Calculated properties

Within r²SCAN, Ca2Pt7GaP3 (#119) is found to have an interband ε2 at 3 eV of 11 and an interband ε2 at 5 eV of 7.0. NbVAs (Pnma) was studied in r²SCAN, where its interband ε2 at 3 eV equals 18 and its interband ε2 at 5 eV equals 8.8. Within r²SCAN, La3Sc2Ga4 (C2/m) is found to have an interband ε2 at 0.5 eV of 44, an interband ε2 at 0.75 eV of 39, an interband ε2 at 1 eV of 34, an interband ε2 at 1.25 eV of 27, an interband ε2 at 1.5 eV of 24 and an interband ε2 at 2 eV of 19. SrPd4Bi (#216) was studied in r²SCAN, where its interband ε2 at 3 eV equals 11 and its interband ε2 at 5 eV equals 6.1. Hf6IrBi2 (P-62m) was studied in r²SCAN, where its interband ε2 at 0.5 eV equals 42, its interband ε2 at 0.75 eV equals 35, its interband ε2 at 1 eV equals 27, its interband ε2 at 1.25 eV equals 26, its interband ε2 at 1.5 eV equals 27 and its interband ε2 at 2 eV equals 24. Within r²SCAN, YPd (#63) is found to have an interband ε2 at 3 eV of 8.5 and an interband ε2 at 5 eV of 6.8. Within r²SCAN, V6IrPt (Pm-3) is found to have an interband ε2 at 0.5 eV of 95, an interband ε2 at 0.75 eV of 78, an interband ε2 at 1 eV of 51, an interband ε2 at 1.25 eV of 51, an interband ε2 at 1.5 eV of 54 and an interband ε2 at 2 eV of 40. Within r²SCAN, NbPd2Cu (I4/mmm) is found to have an interband ε2 at 0.5 eV of 43, an interband ε2 at 0.75 eV of 42, an interband ε2 at 1 eV of 32, an interband ε2 at 1.25 eV of 26, an interband ε2 at 1.5 eV of 24 and an interband ε2 at 2 eV of 27. Within r²SCAN, Y2Rh2Si3 (#63) is found to have an interband ε2 at 0.5 eV of 41, an interband ε2 at 0.75 eV of 33, an interband ε2 at 1 eV of 36, an interband ε2 at 1.25 eV of 28, an interband ε2 at 1.5 eV of 23 and an interband ε2 at 2 eV of 15. Sc4TiAu5 (#123) was studied in r²SCAN, where its interband ε2 at 0.5 eV equals 64, its interband ε2 at 0.75 eV equals 25, its interband ε2 at 1 eV equals 14, its interband ε2 at 1.25 eV equals 10, its interband ε2 at 1.5 eV equals 9.0 and its interband ε2 at 2 eV equals 6.1. Within r²SCAN, ordered Ba0.75Sr0.25 (#123) is found to have an interband ε2 at 0.5 eV of 39, an interband ε2 at 0.75 eV of 26, an interband ε2 at 1 eV of 21, an interband ε2 at 1.25 eV of 15, an interband ε2 at 1.5 eV of 12 and an interband ε2 at 2 eV of 6.8. Ba3Pb5 (Cmcm) was studied in r²SCAN, where its interband ε2 at 3 eV equals 13 and its interband ε2 at 5 eV equals 4.9. ordered Ta0.75Nb0.25Mo2 (#71) was studied in r²SCAN, where its interband ε2 at 3 eV equals 24 and its interband ε2 at 5 eV equals 20. ordered LaCu2Sn1.5Ge0.5 (#115) was studied in r²SCAN, where its interband ε2 at 0.5 eV equals 73, its interband ε2 at 0.75 eV equals 34, its interband ε2 at 1 eV equals 22, its interband ε2 at 1.25 eV equals 17, its interband ε2 at 1.5 eV equals 16 and its interband ε2 at 2 eV equals 18. ScAg2In4 (P4/mmm) was studied in r²SCAN, where its interband ε2 at 3 eV equals 17 and its interband ε2 at 5 eV equals 4.4. Within r²SCAN, Fe5Si (#65) is found to have an interband ε2 at 0.5 eV of 73, an interband ε2 at 0.75 eV of 42, an interband ε2 at 1 eV of 30, an interband ε2 at 1.25 eV of 27, an interband ε2 at 1.5 eV of 24 and an interband ε2 at 2 eV of 19.